First-principles data

## w-GaN:B with B at 4.17% of cation sites, ε = +2% (biaxial), (0001) film, Ga<sub>46</sub>B<sub>2</sub>N<sub>48</sub> SQS supercell, collective wurtzite-to-wurtzite inversion via the layered-hexagonal geometry
r2SCAN results
half of the polarisation reversal 2P_s along the c-axis: 128.7 μC cm⁻²

## a-SiO<sub>2</sub> (4.1 OH/nm²), HCOOH adsorbed, supercell area 1.45 nm², p<sub>gas</sub> = 10 Pa
transition-state theory on rev-vdW-DF2//r2SCAN+rVV10 results
remark: not checked against measurements; one patch of a glass that a learned potential made; the slab has a lower form
common logarithm of the fraction of sites occupied by the intact molecule at equilibrium at 250 °C, disregarding reactions: -5.7

## gaseous Si(GeH3)Cl3, name: trichloro(germyl)silane
binary-encounter-Bethe (BEB) theory on Hartree-Fock orbitals with an ωB97M-V threshold results
remark: not checked against measurements
electron-impact total ionization cross section (TICS) at 100 eV: 15.0 Å²
electron-impact total ionization cross section (TICS) at 200 eV: 11.5 Å²
electron-impact total ionization cross section (TICS) at 500 eV: 6.49 Å²
electron-impact total ionization cross section (TICS) at 1000 eV: 3.87 Å²

## InGaZnO4 (P2/m), Fe on Ga's site, Ga and Zn ordered in rows, charge +1, spin 2, about Cs symmetry, nucleus: Ga with 4 O at 1.87 to 1.91 Å, 3.1 Å from the atom with the most spin
HSE06 results
⁶⁹Ga quadrupolar coupling constant C<sub>Q</sub>: -12.7 MHz
η<sub>EFG</sub>: 0.46
Voronoi atomic spin population ρ: 0.004 electrons
site-projected net spin of s character (PAW sphere): 0.002 electrons
p-orbital spin population in the atom's PAW sphere: 0.003 electrons

## t-ZrO<sub>2</sub>:La (P42/nmc) with 6.25% La on the cation sublattice and 1.56% charge-compensating V_O on the O sublattice, coherent with the (111) plane of the polar phase at +1% biaxial strain, in its own most stable orientation, one SQS supercell (Zr<sub>30</sub>La<sub>2</sub>O<sub>63</sub>)
r2SCAN+rVV10 results
remark: not checked against measurements
shortest lattice parameter of the pseudocubic cell: 5.138 Å
intermediate pseudo-cubic cell parameter: 5.138 Å
longest cell edge in the pseudocubic setting: 5.249 Å

## the gas-phase dissociative electron attachment e⁻ + Si(NMe2)3(OEt) → Si(NMe2)3 + OEt⁻
PBE0-D3(BJ)//ωB97X-D3(BJ) results
remark: not checked against measurements
thermodynamic threshold (T = 0 K): 3.39 eV

## a-In–Ga–Zn–O with cation ratio In:Ga:Zn = 4:1:1, Zn atom (bonded to 4 O and 1 H; to 4 O without the defect; 2.11 Å from the defect) at interstitial H (charge -1; as H on metal; nearest metals In at 1.8 Å, Zn at 2.1 Å, In at 2.6 Å, Zn at 2.8 Å and In at 3.0 Å)
r2SCAN results
remark: such values missed their lab check; a learned potential made the glass; usually not the lowest form at this charge
C_Q (e²qQ/h) of ⁶⁷Zn: -30.6 MHz
quadrupolar asymmetry: 0.59

## Σ99 (557)[1-10] symmetric tilt grain boundary in diamond-cubic Si
HSE06 results
remark: not checked against measurements; a lower structure may exist; may depend on the cell's size
work of separation into two free surfaces: 2.73 J m-2

## elementary step CH<sub>3</sub>C* + O* → CH<sub>2</sub>C* + OH* on Rh(211)
r2SCAN+rVV10//rev-vdW-DF2 results
remark: not checked against measurements; the slab's lower magnetic state isn't used
energy of reaction with all species adsorbed separately: -0.32 eV

## pseudomorphic copper on face-centred cubic cobalt (111)
PBEsol results
remark: the same calculation in r2SCAN+rVV10 missed its lab check on wetting
formation energy per atom of monolayer 1 relative to the unstrained bulk metal (negative = wetting): -0.13 eV
ΔE per atom for adding monolayer 2 from unstrained bulk metal: -0.01 eV
ΔE per atom for adding monolayer 3 from unstrained bulk metal: 0.01 eV
Δγ for the first monolayer, bulk-metal reference: -0.40 J m-2
E<sub>b</sub> per atom at 1 ML vs. free atoms (positive = bound): 4.21 eV
burial energy per atom of the first monolayer, below the substrate's top layer: 0.45 eV

## amorphous TiO2 with 4.1 OH per nm², reaction O-[C5H13O2Si]* + MoCl5 → O-MoCl4* + [C5H13O2Si]Cl* at a full inhibitor layer of trimethoxy(propyl)silane (bound by Si(nPr)(OMe)3 + H* → SiC5H13O2* + CH4O; 2.0 per nm²), less one molecule per cell,, 1.46 nm² cell
r2SCAN+rVV10 results
remark: not checked against measurements; one patch of a glass that a learned potential made
adsorbed-product state energy with respect to the isolated reactants: -1.18 eV

## free-standing monolayer WS2 (2H) under 2% biaxial tension
r2SCAN+rVV10 results
remark: such values missed their lab check
VBM relative to the vacuum level: -5.82 eV